Relaxed structures from a DFT study of W at the Σ19 (331)[1-10] symmetric tilt grain boundary in fcc Cu

They can include metastable forms and reference structures, such as a clean host or a free molecule. Learned potentials proposed many of the starting structures, and made any amorphous part.

A slab (Cu223W), relaxed in r2SCAN with the first 40 atoms held:
224
Lattice="10.1135 0 0 5.0567 11.0209 0 0 0 35.09" pbc="T T F"
Cu 2.552 3.727 16.193
Cu 5.08 3.727 16.193
Cu 7.609 3.727 16.193
Cu 10.136 3.727 16.193
Cu 6.344 9.017 16.222
Cu 8.873 9.017 16.222
Cu 11.401 9.017 16.222
Cu 13.929 9.017 16.222
Cu 5.08 7.002 16.866
Cu 7.609 7.002 16.866
Cu 10.136 7.002 16.866
Cu 12.665 7.002 16.866
Cu 1.288 1.802 16.977
Cu 3.816 1.802 16.977
Cu 6.344 1.802 16.977
Cu 8.873 1.802 16.977
Cu 3.816 5.092 17.889
Cu 6.344 5.092 17.889
Cu 8.873 5.092 17.889
Cu 11.401 5.092 17.889
Cu 6.344 10.6 18.014
Cu 8.873 10.6 18.014
Cu 11.401 10.6 18.014
Cu 13.929 10.6 18.014
Cu 3.816 7.354 18.901
Cu 6.344 7.354 18.901
Cu 8.873 7.354 18.901
Cu 11.401 7.354 18.901
Cu 2.552 1.525 19.023
Cu 5.08 1.525 19.023
Cu 7.609 1.525 19.023
Cu 10.136 1.525 19.023
Cu 3.816 3.534 19.698
Cu 6.344 3.534 19.698
Cu 8.873 3.534 19.698
Cu 11.401 3.534 19.698
Cu 5.08 9.261 19.727
Cu 7.609 9.261 19.727
Cu 10.136 9.261 19.727
Cu 12.665 9.261 19.727
Cu 1.29 0.406 6.471
Cu 3.82 0.406 6.471
Cu 6.347 0.406 6.471
Cu 8.876 0.406 6.471
Cu 5.084 5.935 6.475
Cu 7.612 5.935 6.475
Cu 10.14 5.934 6.474
Cu 12.669 5.935 6.475
Cu 3.82 3.914 7.165
Cu 6.348 3.914 7.165
Cu 8.876 3.914 7.165
Cu 11.405 3.914 7.165
Cu 5.083 9.422 7.181
Cu 7.611 9.422 7.181
Cu 10.14 9.422 7.181
Cu 12.668 9.422 7.181
Cu 2.554 1.916 7.946
Cu 5.083 1.916 7.946
Cu 7.611 1.916 7.946
Cu 10.139 1.915 7.945
Cu 3.818 7.436 7.968
Cu 6.346 7.436 7.968
Cu 8.875 7.436 7.967
Cu 11.403 7.436 7.968
Cu 2.553 5.366 8.826
Cu 5.081 5.366 8.825
Cu 7.61 5.366 8.826
Cu 10.138 5.366 8.825
Cu 6.346 10.882 8.837
Cu 8.874 10.883 8.838
Cu 11.402 10.883 8.838
Cu 13.93 10.882 8.837
Cu 3.817 3.309 9.616
Cu 6.345 3.309 9.616
Cu 8.874 3.309 9.616
Cu 11.402 3.309 9.616
Cu 5.081 8.853 9.646
Cu 7.61 8.852 9.646
Cu 10.138 8.852 9.645
Cu 12.666 8.852 9.646
Cu 3.817 6.823 10.445
Cu 6.345 6.823 10.445
Cu 8.874 6.822 10.444
Cu 11.402 6.822 10.444
Cu 2.553 1.296 10.457
Cu 5.081 1.295 10.457
Cu 7.61 1.296 10.457
Cu 10.138 1.295 10.456
Cu 2.552 4.756 11.241
Cu 5.081 4.757 11.241
Cu 7.609 4.756 11.241
Cu 10.138 4.757 11.24
Cu 6.346 10.309 11.304
Cu 8.874 10.309 11.306
Cu 11.402 10.309 11.306
Cu 13.93 10.309 11.305
Cu 1.288 2.721 12.088
Cu 3.817 2.721 12.088
Cu 6.345 2.721 12.087
Cu 8.874 2.72 12.087
Cu 5.081 8.292 12.1
Cu 7.61 8.291 12.099
Cu 10.138 8.291 12.099
Cu 12.666 8.291 12.099
Cu 3.816 6.219 12.858
Cu 6.345 6.218 12.859
Cu 8.873 6.218 12.857
Cu 11.402 6.218 12.857
Cu 2.552 0.717 12.971
Cu 5.081 0.717 12.973
Cu 7.609 0.717 12.971
Cu 10.137 0.716 12.972
Cu 2.553 4.171 13.688
Cu 5.082 4.171 13.689
Cu 7.61 4.171 13.688
Cu 10.138 4.171 13.687
Cu 6.346 9.752 13.807
Cu 8.874 9.752 13.808
Cu 11.401 9.752 13.808
Cu 13.929 9.751 13.808
Cu 5.082 7.679 14.487
Cu 7.612 7.679 14.487
Cu 10.14 7.679 14.486
Cu 12.667 7.679 14.487
Cu 1.29 2.16 14.575
Cu 3.818 2.16 14.575
Cu 6.347 2.16 14.575
Cu 8.876 2.16 14.575
Cu 3.817 5.635 15.271
Cu 6.347 5.635 15.272
Cu 8.874 5.635 15.271
Cu 11.403 5.635 15.271
Cu 2.552 0.103 15.59
Cu 5.081 0.103 15.593
Cu 7.61 0.103 15.59
Cu 10.138 0.103 15.591
Cu 5.081 5.647 20.292
Cu 7.608 5.649 20.302
Cu 12.666 5.65 20.301
Cu 10.137 5.652 20.291
Cu 1.288 0.155 20.627
Cu 3.816 0.156 20.626
Cu 6.346 0.157 20.626
Cu 8.874 0.155 20.628
Cu 3.819 7.698 21.32
Cu 6.341 7.698 21.319
Cu 8.872 7.693 21.317
Cu 11.401 7.694 21.318
Cu 2.55 2.189 21.415
Cu 5.08 2.192 21.414
Cu 7.609 2.189 21.415
Cu 10.137 2.189 21.417
Cu 3.814 4.269 22.092
Cu 6.343 4.269 22.092
Cu 8.875 4.271 22.089
Cu 11.397 4.271 22.088
Cu 5.079 9.713 22.221
Cu 7.606 9.709 22.223
Cu 10.136 9.708 22.206
Cu 12.665 9.709 22.223
Cu 5.079 6.257 22.916
Cu 7.605 6.256 22.917
Cu 10.136 6.252 22.919
Cu 12.666 6.256 22.916
Cu 3.811 0.731 23.039
Cu 6.349 0.731 23.04
Cu 1.288 0.732 23.05
Cu 8.871 0.732 23.05
Cu 2.545 2.81 23.796
Cu 5.081 2.797 23.796
Cu 7.616 2.81 23.796
Cu 10.137 2.802 23.807
Cu 3.816 8.258 23.817
Cu 6.344 8.259 23.818
Cu 8.871 8.253 23.807
Cu 11.401 8.252 23.806
Cu 3.82 4.82 24.581
Cu 6.339 4.82 24.582
Cu 8.871 4.827 24.585
Cu 11.401 4.828 24.585
Cu 5.079 10.297 24.674
Cu 7.602 10.297 24.685
Cu 10.136 10.293 24.651
Cu 12.67 10.298 24.686
Cu 5.081 6.817 25.434
Cu 7.6 6.811 25.423
Cu 10.136 6.817 25.432
Cu 12.674 6.81 25.422
Cu 1.283 1.33 25.467
Cu 3.799 1.337 25.45
Cu 6.361 1.338 25.45
Cu 8.878 1.33 25.468
Cu 2.549 3.388 26.234
Cu 5.08 3.377 26.23
Cu 7.61 3.388 26.235
Cu 10.137 3.385 26.231
Cu 6.337 8.844 26.274
Cu 8.854 8.824 26.267
Cu 11.42 8.823 26.268
Cu 13.936 8.843 26.273
Cu 3.818 5.42 27.096
Cu 6.344 5.42 27.098
Cu 8.873 5.429 27.097
Cu 11.402 5.429 27.096
Cu 5.081 10.936 27.147
Cu 7.586 10.939 27.196
W 10.139 10.904 27.17
Cu 12.69 10.94 27.199
Cu 1.282 1.941 27.912
Cu 3.801 1.942 27.939
Cu 6.36 1.942 27.939
Cu 8.881 1.941 27.912
Cu 5.082 7.379 27.936
Cu 7.597 7.385 27.911
Cu 10.138 7.387 27.928
Cu 12.679 7.385 27.911
Cu 5.082 3.947 28.599
Cu 2.546 3.971 28.614
Cu 7.617 3.971 28.614
Cu 10.138 3.958 28.595
Cu 6.334 9.393 28.63
Cu 13.944 9.392 28.63
Cu 8.861 9.384 28.709
Cu 11.417 9.385 28.71

A slab (Cu223W), relaxed in r2SCAN with the first 40 atoms held:
224
Lattice="10.1135 0 0 5.0567 11.0209 0 0 0 35.09" pbc="T T F"
Cu 2.552 3.727 16.193
Cu 5.08 3.727 16.193
Cu 7.609 3.727 16.193
Cu 10.136 3.727 16.193
Cu 6.344 9.017 16.222
Cu 8.873 9.017 16.222
Cu 11.401 9.017 16.222
Cu 13.929 9.017 16.222
Cu 5.08 7.002 16.866
Cu 7.609 7.002 16.866
Cu 10.136 7.002 16.866
Cu 12.665 7.002 16.866
Cu 1.288 1.802 16.977
Cu 3.816 1.802 16.977
Cu 6.344 1.802 16.977
Cu 8.873 1.802 16.977
Cu 3.816 5.092 17.889
Cu 6.344 5.092 17.889
Cu 8.873 5.092 17.889
Cu 11.401 5.092 17.889
Cu 6.344 10.6 18.014
Cu 8.873 10.6 18.014
Cu 11.401 10.6 18.014
Cu 13.929 10.6 18.014
Cu 3.816 7.354 18.901
Cu 6.344 7.354 18.901
Cu 8.873 7.354 18.901
Cu 11.401 7.354 18.901
Cu 2.552 1.525 19.023
Cu 5.08 1.525 19.023
Cu 7.609 1.525 19.023
Cu 10.136 1.525 19.023
Cu 3.816 3.534 19.698
Cu 6.344 3.534 19.698
Cu 8.873 3.534 19.698
Cu 11.401 3.534 19.698
Cu 5.08 9.261 19.727
Cu 7.609 9.261 19.727
Cu 10.136 9.261 19.727
Cu 12.665 9.261 19.727
Cu 1.29 0.405 6.47
Cu 3.819 0.405 6.471
Cu 6.347 0.405 6.471
Cu 8.875 0.405 6.471
Cu 5.083 5.934 6.475
Cu 7.612 5.934 6.474
Cu 10.139 5.935 6.474
Cu 12.669 5.934 6.474
Cu 3.819 3.914 7.165
Cu 6.348 3.914 7.165
Cu 8.876 3.914 7.165
Cu 11.404 3.914 7.165
Cu 5.082 9.421 7.181
Cu 7.611 9.421 7.181
Cu 10.139 9.421 7.181
Cu 12.668 9.421 7.181
Cu 2.553 1.915 7.945
Cu 5.082 1.915 7.946
Cu 7.61 1.915 7.946
Cu 10.139 1.915 7.945
Cu 3.817 7.435 7.967
Cu 6.346 7.435 7.969
Cu 8.874 7.435 7.968
Cu 11.403 7.435 7.968
Cu 2.553 5.365 8.825
Cu 5.081 5.365 8.826
Cu 7.609 5.366 8.826
Cu 10.138 5.365 8.825
Cu 6.345 10.882 8.837
Cu 8.873 10.882 8.837
Cu 11.402 10.882 8.838
Cu 13.93 10.882 8.837
Cu 3.817 3.308 9.616
Cu 6.345 3.309 9.616
Cu 8.873 3.308 9.616
Cu 11.401 3.309 9.616
Cu 5.08 8.852 9.646
Cu 7.609 8.852 9.646
Cu 10.137 8.852 9.645
Cu 12.666 8.852 9.645
Cu 3.817 6.822 10.444
Cu 6.345 6.822 10.445
Cu 8.874 6.822 10.444
Cu 11.402 6.821 10.445
Cu 2.552 1.295 10.456
Cu 5.081 1.295 10.457
Cu 7.609 1.295 10.457
Cu 10.138 1.295 10.456
Cu 2.553 4.756 11.241
Cu 5.081 4.756 11.241
Cu 7.61 4.756 11.241
Cu 10.137 4.756 11.241
Cu 6.345 10.309 11.304
Cu 8.874 10.309 11.304
Cu 11.402 10.309 11.304
Cu 13.93 10.309 11.304
Cu 1.288 2.72 12.087
Cu 3.816 2.72 12.088
Cu 6.345 2.721 12.087
Cu 8.873 2.72 12.088
Cu 5.08 8.291 12.099
Cu 7.609 8.291 12.1
Cu 10.138 8.291 12.099
Cu 12.665 8.291 12.099
Cu 3.816 6.218 12.858
Cu 6.345 6.218 12.859
Cu 8.874 6.218 12.857
Cu 11.401 6.217 12.858
Cu 2.552 0.716 12.971
Cu 5.081 0.716 12.972
Cu 7.609 0.716 12.972
Cu 10.138 0.716 12.97
Cu 2.553 4.17 13.688
Cu 5.081 4.171 13.688
Cu 7.61 4.17 13.688
Cu 10.138 4.17 13.688
Cu 6.345 9.751 13.807
Cu 8.874 9.751 13.806
Cu 11.402 9.751 13.807
Cu 13.929 9.751 13.806
Cu 5.083 7.679 14.487
Cu 7.612 7.679 14.487
Cu 10.14 7.679 14.487
Cu 12.668 7.679 14.486
Cu 1.29 2.159 14.575
Cu 3.818 2.159 14.575
Cu 6.347 2.16 14.574
Cu 8.876 2.159 14.575
Cu 3.817 5.635 15.271
Cu 6.346 5.635 15.271
Cu 8.875 5.635 15.271
Cu 11.403 5.635 15.271
Cu 2.553 0.102 15.589
Cu 5.081 0.103 15.591
Cu 7.609 0.103 15.591
Cu 10.137 0.102 15.589
Cu 5.08 5.65 20.297
Cu 7.609 5.65 20.298
Cu 10.136 5.651 20.297
Cu 12.666 5.651 20.296
Cu 1.289 0.152 20.614
Cu 3.817 0.156 20.628
Cu 6.345 0.158 20.63
Cu 8.874 0.156 20.627
Cu 3.814 7.701 21.319
Cu 6.343 7.706 21.313
Cu 8.873 7.7 21.32
Cu 11.4 7.697 21.32
Cu 2.551 2.188 21.412
Cu 5.08 2.19 21.421
Cu 7.608 2.189 21.42
Cu 10.136 2.188 21.412
Cu 3.815 4.27 22.091
Cu 6.343 4.268 22.095
Cu 8.869 4.27 22.092
Cu 11.399 4.275 22.086
Cu 5.079 9.712 22.219
Cu 7.608 9.712 22.22
Cu 10.137 9.713 22.222
Cu 12.662 9.713 22.222
Cu 5.083 6.265 22.909
Cu 7.601 6.264 22.908
Cu 10.133 6.264 22.918
Cu 12.667 6.264 22.918
Cu 1.286 0.73 23.028
Cu 3.815 0.731 23.055
Cu 6.342 0.735 23.056
Cu 8.87 0.732 23.055
Cu 2.557 2.806 23.784
Cu 5.079 2.803 23.811
Cu 7.608 2.804 23.811
Cu 10.131 2.807 23.783
Cu 3.816 8.263 23.82
Cu 6.343 8.26 23.815
Cu 8.871 8.262 23.82
Cu 11.4 8.262 23.822
Cu 3.824 4.842 24.57
Cu 6.343 4.836 24.584
Cu 8.861 4.843 24.57
Cu 11.4 4.836 24.562
Cu 5.079 10.298 24.677
Cu 7.606 10.299 24.677
Cu 10.133 10.301 24.68
Cu 12.665 10.302 24.679
Cu 1.285 1.331 25.429
Cu 5.082 6.825 25.435
Cu 7.604 6.826 25.435
Cu 10.141 6.813 25.438
Cu 12.659 6.813 25.439
Cu 3.813 1.333 25.482
Cu 6.343 1.328 25.473
Cu 8.873 1.332 25.481
Cu 2.559 3.414 26.205
Cu 5.082 3.389 26.232
Cu 7.603 3.389 26.232
Cu 10.126 3.414 26.204
Cu 6.343 8.845 26.275
Cu 8.879 8.837 26.27
Cu 11.4 8.848 26.277
Cu 13.921 8.838 26.269
Cu 3.821 5.42 27.096
Cu 6.343 5.429 27.11
Cu 8.866 5.42 27.095
Cu 11.4 5.423 27.123
Cu 5.06 10.912 27.174
Cu 7.628 10.912 27.175
Cu 10.142 10.932 27.162
Cu 12.658 10.932 27.161
Cu 6.344 1.927 27.907
W 1.288 1.977 27.867
Cu 5.078 7.389 27.924
Cu 7.61 7.389 27.926
Cu 10.131 7.388 27.923
Cu 12.67 7.388 27.923
Cu 3.836 1.931 27.956
Cu 8.853 1.931 27.953
Cu 5.089 3.944 28.609
Cu 7.6 3.945 28.609
Cu 6.345 9.414 28.626
Cu 8.881 9.396 28.633
Cu 11.402 9.396 28.627
Cu 13.922 9.395 28.632
Cu 2.569 3.981 28.683
Cu 10.119 3.982 28.682
